Calculations on the coincidence interface of Ru(0001) with Si-terminated 3C-SiC(111) (matched at 4:3 surface cells, rotated by 30°, SiC strained by 1.4% and 1.4%) with r²SCAN+rVV10 (remark: not checked against measurements; an idealized interface) yield a W_sep, cleavage plane in Ru behind its interfacial layer of 5.92 J/m^2.